Simulation summary

BaMgAg2V2O8 [P-3] | PET-OMAD-S (machine-learned potential) | single-crystal elastic constant C44 28.89 GPa | isotropic Poisson ratio (VRH) 0.346 | vL (polycrystal) 4.938 km s⁻¹ | transverse elastic wave velocity in the polycrystal 2.394 km s⁻¹ | Debye temperature from elastic wave velocities 337.7 K
SrAl2Bi2 [P63/mmc] | GGA-PBEsol | single-crystal elastic constant C44 23.17 GPa | isotropic Poisson ratio (VRH) 0.261 | vL (polycrystal) 3.485 km s⁻¹ | transverse elastic wave velocity in the polycrystal 1.982 km s⁻¹ | Debye temperature from elastic wave velocities 207.5 K